[HSE06] Ga₅InAsSb₅ (space group P2), neutral antisite arsenic on the antimony sublattice (site 2 of 3), 24 atoms per supercell, pure elements as reference (remark: doubtful: it includes the strain energy of another functional's geometry): formation energy = -0.16 eV
[GGA-PBEsol] ScY₂Mg (space group P4mm), neutral interstitial magnesium, 32 atoms per supercell, pure elements as reference: formation energy = 1.77 eV
[GGA-PBEsol] La3IrIn3Sn2 (space group P31m), neutral La vacancy, 27-atom cell, from the pure elements: formation energy = 3.25 eV
[r²SCAN] ordered Sn₀.₀₆₂₅Ge₀.₇₅Si₀.₁₈₇₅ (space group P3m1), neutral antisite tin on the germanium sublattice (site 3 of 12), 64 atoms per supercell, pure elements as reference: formation energy = 0.29 eV
[GGA-PBEsol] Rh2ZnB (space group P21/m), neutral B vacancy, 32-atom cell, from the pure elements: formation energy = 1.92 eV
[PET-OMat-S (machine-learned potential)] AlRh₅Sc₂B₂ (space group P4/mbm), neutral rhodium vacancy (4-fold site), 40 atoms per supercell, pure elements as reference: formation energy = 2.68 eV
[HSE06] CoTeBr (space group Pmmn), neutral antisite tellurium on the cobalt sublattice, 24 atoms per supercell, pure elements as reference (remark: doubtful: it includes the strain energy of another functional's geometry): formation energy = 1.22 eV
[vdW-DF2] TiCr2Mn (space group F-43m), neutral Ti vacancy, 32-atom cell, from the pure elements (remark: doubtful: it includes the strain energy of another functional's geometry): formation energy = 2.15 eV
[GGA-PBEsol] Al₅AuIrLa (space group Imm2), neutral gold vacancy, 32 atoms per supercell, pure elements as reference: formation energy = 2.05 eV
[HSE06] CsRbAg2HfSe4 (space group P2), neutral Cs vacancy, 36-atom cell, from the pure elements (remark: doubtful: it includes the strain energy of another functional's geometry): formation energy = 3.47 eV
[GGA-PBEsol] Si₄C₃Sn (space group R3m), neutral silicon vacancy (next to 1 C), 32 atoms per supercell, pure elements as reference: formation energy = 0.22 eV
[GGA-PBEsol] AgCs₂As (space group Cmcm), neutral antisite cesium on the silver sublattice, 32 atoms per supercell, pure elements as reference: formation energy = 1.46 eV
[r²SCAN+rVV10] TiZrHf₂Se₈ (space group P3m1), neutral selenium vacancy (site 4 of 8), 36 atoms per supercell, pure elements as reference (remark: doubtful: it includes the strain energy of another functional's geometry): formation energy = 4.08 eV
[mBEEF] Ga₅IrZr (space group P4/mmm), neutral iridium vacancy, 28 atoms per supercell, pure elements as reference (remark: doubtful: it includes the strain energy of another functional's geometry): formation energy = 2.52 eV
[HSE06] Sn₂CdPb₂S₅ (space group C2/m), neutral interstitial sulfur, 30 atoms per supercell, pure elements as reference (remark: doubtful: the reference from which the result counts may be unsound): formation energy = 0.78 eV
[OFR2] Pt₆TiMg (space group P4/mmm), neutral titanium vacancy, 32 atoms per supercell, pure elements as reference (remark: doubtful: it includes the strain energy of another functional's geometry): formation energy = 4.75 eV
[LAK] GaPd₂Mg (space group Fm3̄m), neutral gallium vacancy, 32 atoms per supercell, pure elements as reference (remark: doubtful: it includes the strain energy of another functional's geometry): formation energy = 1.53 eV
[PET-OMAD-S (machine-learned potential)] IrNbMg₂ (space group F4̄3m), neutral iridium vacancy, 64 atoms per supercell, pure elements as reference: formation energy = 4.38 eV
[r²SCAN] Zn₂CdBeS₄ (space group Cm), neutral sulfur vacancy (site 5 of 8), 32 atoms per supercell, pure elements as reference: formation energy = 2.82 eV
[HSE06] Ga₄ZnMgO₈ (space group R3m), neutral gallium vacancy (6-fold site), 56 atoms per supercell, pure elements as reference (remark: doubtful: it includes the strain energy of another functional's geometry): formation energy = 10.13 eV
[GGA-PBEsol] AlGa₅As₃Sb₃ (space group P3m1), neutral antisite arsenic on the gallium sublattice (site 3 of 5), 48 atoms per supercell, pure elements as reference (remark: doubtful): formation energy = 1.43 eV
[GGA-PBEsol] Al₆N₄PSb (space group Cm), neutral nitrogen vacancy (site 3 of 4), 24 atoms per supercell, pure elements as reference (remark: doubtful: it relaxed to a cell whose proportions differ from the given one's by over 8%): formation energy = 2.62 eV
[HSE06] In₂KCsI₄ (space group P2/m), neutral indium vacancy (site 1 of 2), 32 atoms per supercell, pure elements as reference (remark: doubtful: it includes the strain energy of another functional's geometry): formation energy = 1.23 eV
[GGA-PBEsol] Ca2Ir2GeSi (space group P4mm), neutral Ir vacancy, 24-atom cell, from the pure elements: formation energy = 1.94 eV
[HSE06] V3GaN (space group Cmcm), neutral Ga vacancy, 30-atom cell, from the pure elements (remark: doubtful: it includes the strain energy of another functional's geometry): formation energy = 2.97 eV
[GGA-PBEsol] Rh₅MnSe₈ (space group I4̄m2), neutral hydrogen interstitial defect, 28 atoms per supercell, pure elements as reference: formation energy = -0.41 eV
[SOGGA] CoRhZr₄ (space group I422), neutral boron interstitial defect, 24 atoms per supercell, pure elements as reference (remark: doubtful: it includes the strain energy of another functional's geometry): formation energy = -0.30 eV
[r²SCAN+rVV10] PtNi5Al6 (space group Pmmm), neutral Al vacancy (next to 6 Al and 8 Ni), 24-atom cell, from the pure elements: formation energy = 2.94 eV
[GGA-PBEsol] CrSrF₄ (space group I4/mcm), neutral interstitial strontium, 24 atoms per supercell, pure elements as reference: formation energy = 1.69 eV
[rMS-RPBEl] YLiB₄H₁₆ (space group P4̄2m), neutral fluorine interstitial defect, 44 atoms per supercell, pure elements as reference (remark: doubtful: it includes the strain energy of another functional's geometry): formation energy = 0.14 eV
[GGA-PBEsol] AlGa₆AsSb₆ (space group Imm2), neutral antisite aluminum on the antimony sublattice (site 2 of 3), 28 atoms per supercell, pure elements as reference (remark: doubtful): formation energy = 1.44 eV
[GGA-PBEsol] NaAlPb2O6 (space group R3), neutral Pb vacancy (site 1 of 2), 40-atom cell, from the pure elements: formation energy = 8.09 eV